Calculated properties

When polar o-Hf0.5Zr0.5O2 with 12.5% of the cations replaced by Y and 3.12% of the O sites left vacant as compensation (εxx = εyy = -2% referred to the polar phase's (001) plane, this phase's own lowest-energy orientation, one SQS realization, Hf14Zr14Y4O62) is calculated with r2SCAN+rVV10, the cell volume per cation is 33.94 Å3 and the σ∥ (mean in-plane stress, tensile positive) is -2.8 GPa. We ran r2SCAN+rVV10 on polar o-Hf0.5Zr0.5O2 with 6.25% of the cations replaced by Pr and 1.56% of the O sites left vacant as compensation (unstressed, a single quasi-random Hf15Zr15Pr2O63 supercell, uniform P reversal in which polar and spacer layers trade places) (remark: the band's highest image may be no saddle; another path to the same state is lower; 4f levels left out) and found that its volume per cation site (TS) is 36.11 Å3 and its computed Eg (at the transition state) is 3.87 eV. When polar o-Hf0.5Zr0.5O2 with 6.25% of the cations replaced by Er and 1.56% of the O sites left vacant as compensation ((001)-oriented film at +2% epitaxial strain, biaxial, one Hf15Zr15Er2O63 special quasirandom structure, uniform switching through the t-phase) is calculated with r2SCAN+rVV10 (remark: the tetragonal structure is no minimum here, so the path may pass by others; 4f levels left out), the volume per cation site (TS) is 34.90 Å3 and the computed Eg (at the transition state) is 4.23 eV. We ran r2SCAN+rVV10 on antiferroelectric orthorhombic (Pbca) HfO2 doped with carbon at 1.56% of the anion sites and compensated by vacancies at 1.56% of the oxygen sites (relaxed lattice, Hf32CO62 simulation cell) and found that its cell volume per cation is 33.07 Å3. When wurtzite AlN with Sr on 8.33% of the cation sites and Hf on 8.33% of the cation sites (stress-free, one quasi-random Al40Sr4Hf4N48 cell, uniform polarization reversal through the layered hexagonal structure) is calculated with r2SCAN+rVV10, the volume per cation site (TS) is 21.79 Å3, the ratio of lattice constants c/a at the transition state is 1.276 and the computed Eg (at the transition state) is 2.60 eV. When La,W-codoped polar orthorhombic Hf0.5Zr0.5O2 (Pca2₁) with 6.25% La and 3.12% W on the cation sites (unstressed, one Zr15Hf14La2WO64 SQS, +P to −P along the lowest unconstrained path located, 32 f.u. switched) is calculated with r2SCAN+rVV10, the volume per cation site (TS) is 34.54 Å3 and the computed Eg (at the transition state) is 3.46 eV. We ran r2SCAN+rVV10 on polar o-ZrO2 with 12.5% of the cations replaced by Al and 3.12% of the O sites left vacant as compensation (uniform cation-plane-crossing switching path through Pbcm (oxygen crosses), (111) film, ε_biax = +2%, one quasirandom Zr28Al4O62 cell) (remark: the polar phase is strongly distorted) and found that its volume per cation site (TS) is 33.49 Å3 and its computed Eg (at the transition state) is 4.16 eV. We ran r2SCAN+rVV10 on the polar Pca2₁ phase of ZrO2 with 3.12 cat.% Al and H on 1.56% of anion sites (unstressed, one Zr31AlO63H SQS, +P to −P along the lowest unconstrained path located, 32 f.u. switched) and found that its volume per cation site (TS) is 33.82 Å3 and its computed Eg (at the transition state) is 4.42 eV. When wurtzite-type AlN containing Hf at 6.25% of cation sites and charge-balancing cation vacancies at 2.08% of cation sites ((0001) film under +1% biaxial strain, one quasirandom Al44Hf3N48 supercell, lowest of the unconstrained polarization-reversal paths found, 48 f.u. reversed) is calculated with r2SCAN+rVV10, the volume per cation site (TS) is 21.84 Å3, the ratio of lattice constants c/a at the transition state is 1.583 and the computed Eg (at the transition state) is 3.06 eV. We ran r2SCAN+rVV10 on wurtzite GaN alloyed with Li and Hf at 4.17% and 8.33% of the cation sites, respectively (no applied stress, one quasirandom Ga42Hf4Li2N48 supercell, single-domain homogeneous reversal by way of the h-BN-type structure) and found that its volume per cation site (TS) is 22.61 Å3, its ratio of lattice constants c/a at the transition state is 1.396 and its computed Eg (at the transition state) is 1.66 eV. We ran r2SCAN+rVV10 on wurtzite AlN alloyed with Sr and Sn at 25% and 25% of the cation sites, respectively (no applied stress, one quasirandom Al24Sr12Sn12N48 supercell, single-domain homogeneous reversal by way of the h-BN-type structure) and found that its volume per cation site (TS) is 26.58 Å3, its ratio of lattice constants c/a at the transition state is 1.249 and its computed Eg (at the transition state) is 0.75 eV. We ran r2SCAN+rVV10 on polar orthorhombic ZrO2 (space group 29) with a cation-site Ce fraction of 12.5% ((001) film under -2% biaxial strain, one quasirandom Zr28Ce4O64 supercell, lowest of the unconstrained polarization-reversal paths found, 32 f.u. reversed) and found that its volume per cation site (TS) is 33.94 Å3 and its computed Eg (at the transition state) is 2.51 eV. When wurtzite AlN alloyed with Mg and Si at 8.33% and 8.33% of the cation sites, respectively ((0001) film under -2% biaxial strain, one quasirandom Al40Mg4Si4N48 supercell, lowest of the unconstrained polarization-reversal paths found, 48 f.u. reversed) is calculated with r2SCAN+rVV10, the volume per cation site (TS) is 20.65 Å3, the ratio of lattice constants c/a at the transition state is 1.686 and the computed Eg (at the transition state) is 3.97 eV. When cubic zinc-blende AlN with 8.33% of the cations substituted by Be and 8.33% by Zr (fully relaxed, single Al40Be4Zr4N48 SQS) is calculated with r2SCAN+rVV10, the cell volume per cation is 21.16 Å3. When wurtzite GaN doped with 33.3% Gd on the cation sites ((0001) film under +1% biaxial strain, one quasirandom Ga32Gd16N48 supercell, lowest of the unconstrained polarization-reversal paths found, 48 f.u. reversed) is calculated with r2SCAN+rVV10 (remark: 4f levels left out), the volume per cation site (TS) is 27.59 Å3, the ratio of lattice constants c/a at the transition state is 1.567 and the computed Eg (at the transition state) is 1.81 eV. When cubic zinc-blende Al0.75Sc0.25N with 4.17% of the cations substituted by Mg and 4.17% by Hf (fully relaxed, single Al32Sc12Hf2Mg2N48 SQS) is calculated with r2SCAN+rVV10, the cell volume per cation is 23.19 Å3. We ran r2SCAN+rVV10 on polar o-ZrO2 with 12.5% of the cations replaced by Y and 3.12% of the O sites left vacant as compensation (εxx = εyy = 0% referred to the polar phase's (111) plane, this phase's own lowest-energy orientation, one SQS realization, Zr28Y4O62) and found that its cell volume per cation is 34.78 Å3 and its σ∥ (mean in-plane stress, tensile positive) is 0.6 GPa. We ran r2SCAN+rVV10 on ZnO in the flat-layer P6_3/mmc-type hexagonal structure (planarity imposed), with Na on 8.33% and Al on 8.33% of cation sites (fully relaxed, single Zn40Na4Al4O48 SQS) and found that its cell volume per cation is 22.37 Å3 and its c/a lattice parameter ratio is 1.273. When polar orthorhombic (Pca21) Hf0.5Zr0.5O2 with Ba on 6.25% of the cation sites and Nb on 12.5% of the cation sites (stress-free, one quasi-random Hf13Zr13Nb4Ba2O64 cell) is calculated with r2SCAN+rVV10, the cell volume per cation is 34.16 Å3 and the average anion off-centering along the polar direction, relative to the fluorite sites is 0.301 Å. When polar orthorhombic ZrO2 (space group 29) with a cation-site Sn fraction of 6.25% ((001)-oriented film at +2% epitaxial strain, biaxial, one Zr30Sn2O64 special quasirandom structure, uniform switching through the t-phase) is calculated with r2SCAN+rVV10 (remark: the band's highest image may be no saddle; the tetragonal structure is no minimum here, so the path may pass by others), the volume per cation site (TS) is 34.99 Å3 and the computed Eg (at the transition state) is 4.47 eV.